Computed values

Formula, Space group, Method, Bulk elastic modulus [GPa]
gamma-Na2BeF4, -, r2SCAN+rVV10, 45
Ag2CuCoO4, P2/m, r2SCAN+U, 169
Al4Cr2O9, P-3c1, r2SCAN+U, 249
Sr2AuSb, Fm-3m, r2SCAN+rVV10, 43
ScPdBC, P4/nmm, r²SCAN, 171
AlZr4N3, P6_3/mmc, r²SCAN, 190
Ba2La2Se5, Cmce, r2SCAN+rVV10, 52
RbNaCd3O4, Cm, r²SCAN, 63